First-principles data

At the r²SCAN level, Pt6Ni2Fe [P42/mnm] shows a density of states at the Fermi energy of 0.60 per eV per atom.
At the r2SCAN+U level, Fe2Ca2O7 [Imma] shows a density of states at the Fermi energy of 0.17 per eV per atom.
According to r²SCAN, CrMnRuSn [F-43m] has a density of states at the Fermi energy of 0.39 per eV per atom.
According to r2SCAN+U+rVV10, Mn2Cs3I8 [R-3m] has a density of states at the Fermi energy of 0.54 per eV per atom.